We ran DFT-HSE06 on an O vacancy with added F near the interface of amorphous HfO2 on amorphous Al2O3 (0.9 Å into the amorphous HfO2 from interface 1) (remark: one site in one model; shallow levels aren't counted) and found that its equilibrium charge state over the entire bandgap of amorphous HfO₂ is 1 e.